DFT results

According to r2SCAN, Pt3GaSi4 [P63/mmc] has a bulk elastic modulus of 163 GPa. At the r2SCAN level, NaHf4B6Bi2 [P-3m1] shows a rigidity modulus of 51 GPa and a modulus of elasticity of 124 GPa.